Computed values

* SrEu(OH)₂I₂ (Cm, no. 8): r2SCAN shifted to the HSE06 gap refractive index (589 nm, 7° from c) 1.83, refractive index along the b axis at 589 nm 1.84, refractive index nearly perpendicular to (100) at a wavelength of 589 nm 1.86
* Y2Ag2Zn3 (C2/m): r²SCAN bulk modulus 80 GPa
* Ba₁₁Ir₄O₂₄ (I4₁/a, no. 88): r²SCAN mean Bader charge on barium atoms 1.60 e, mean Bader charge on iridium atoms 2.32 e, mean Bader charge on oxygen atoms -1.12 e
* LaTaN₃ (C2/m, no. 12): r²SCAN cell volume per atom 14.8 Å^3/atom
* AgPbCl₃ (Cm, no. 8): r2SCAN+rVV10 first-neighbor distance r(Ag–Cl) 2.71 Å, first-neighbor distance r(Pb–Cl) 2.80 Å
* BaIr2GaSi (P4/nmm): r²SCAN abs. cross section per particle volume (small sphere in water, 400–700 nm) 16 μm²/μm³, abs. cross section per particle volume (small sphere in water, 700–1350 nm) 5.5 μm²/μm³
* Hf₄AuSiC₂ (P6̄m2, no. 187): r²SCAN avg. Bader vol. (Hf) 12.9 Å³, avg. Bader vol. (Au) 25.6 Å³, avg. Bader vol. (Si) 22.5 Å³, avg. Bader vol. (C) 13.9 Å³
* TiV₂Al (F4̄3m, no. 216): r²SCAN E_f -0.25 eV/atom
* Bi₃IrO₇ (P1̄, no. 2): r²SCAN stiffness matrix element C44 54.9 GPa, stiffness matrix element C55 60.5 GPa, stiffness matrix element C66 47.9 GPa, stiffness matrix element C14 7.6 GPa, stiffness matrix element C15 2.4 GPa, stiffness matrix element C16 -10.9 GPa
* MnPd₃Sn (C2/c, no. 15): r²SCAN electric field gradient (EFG) Vzz at manganese nuclei -0.50 ×10²¹ V/m², asymmetry parameter η of the Mn EFG tensor 0.64, absolute value of eQV_zz/h at the manganese nucleus 3.99 MHz, frequency of the uppermost Mn NQR line 1.12 MHz, electric field gradient (EFG) Vzz at tin nuclei 2.63 ×10²¹ V/m², asymmetry parameter η of the Sn EFG tensor 0.48
* thallic iodate (R3̄, no. 148): r2SCAN+rVV10 electric field gradient (EFG) Vzz at thallium nuclei 2.81 ×10²¹ V/m², asymmetry parameter η of the Tl EFG tensor 0.00, electric field gradient (EFG) Vzz at iodine nuclei -56.9 ×10²¹ V/m², asymmetry parameter η of the I EFG tensor 0.18, absolute value of eQV_zz/h at the iodine nucleus 946 MHz, frequency of the uppermost I NQR line 282 MHz
* Ba₃YNb₂O₉ (P3̄m1, no. 164): r²SCAN unscreened plasma frequency 1.96 eV, rms Fermi velocity ⟨v_F²⟩^(1/2) 3.71 ×10⁵ m/s, ρ·λ 48.2 ×10⁻¹⁶ Ω m², lowest plasma frequency ωp 0.71 eV, max. plasma freq. 2.35 eV, figure of merit ρλ along the optimal transport axis 33.7 ×10⁻¹⁶ Ω m²
* Ag2MgSiTe4 (I-42m): r2SCAN+rVV10 bulk-to-shear modulus ratio 3.42, longitudinal wave velocity 3.50 km/s, shear sound velocity 1.61 km/s, average sound velocity 1.81 km/s, Debye temperature θD 172 K, κph,min 0.38 W/(m·K)
* Ca₂Rh₂ZnAl (Ibam, no. 72): r²SCAN color coordinate L* 80, color coordinate a* 2, CIELAB b* 1, C* (CIELAB color) 2
* Nb₃VTe₆ (P6₃22, no. 182): r2SCAN+rVV10 avg. Bader vol. (Nb) 16.3 Å³, avg. Bader vol. (V) 11.9 Å³, avg. Bader vol. (Te) 31.0 Å³
* YRuP (P-62m): r²SCAN abs. cross section per particle volume (small sphere in water, 400–700 nm) 12 μm²/μm³, abs. cross section per particle volume (small sphere in water, 700–1350 nm) 5.6 μm²/μm³